Computed values

When interstitial B at the coincidence interface of Al3Sc(111) with N-terminated WC-type TaN(0001) (one solute atom per 0.87 nm², matched at 1:4 surface cells, rotated by 0°, TaN strained by -1.6% and -1.6%) is calculated with r²SCAN (remark: not checked against measurements; an idealized interface, with no sites tried inside the TaN), the interstitial segregation energy from bulk Al<sub>3</sub>Sc at the lowest-energy segregation site (negative if exothermic) is 0.14 eV.